Computed values

## tetragonal (P42/nmc) Hf0.5Zr0.5O2, clamped to the polar phase's (011) plane at +1% biaxial strain, in its own lowest orientation, one quasi-random Hf16Zr16O64 cell
r²SCAN+rVV10 results
mean qB(Hf): 2.73 e
mean qB(Zr): 2.69 e
mean qB(O): -1.36 e

## monoclinic polymorph of HfO2 (space group P21/c), clamped to the polar phase's (011) plane at -1% biaxial strain, in its own lowest orientation
r²SCAN+rVV10 results
mean qB(Hf): 2.73 e
mean qB(O): -1.37 e